Simulation summary

| compound | case | functional | remark | enthalpy change of the reaction at 298 K [kJ mol⁻¹] |
|---|---|---|---|---|
| gas-phase reaction Hf(CH3CH(CH3)O)4 + SiH3NHSiH3 → Hf(CH3CH(CH3)O)3(N(SiH3)2) + CH3CH(CH3)OH | second reactant: a molecular model of an imide bridge; surface modeled: silicon nitride | PW6B95-D3(BJ)//ωB97X-D3(BJ) | not checked against measurements | 33.6 |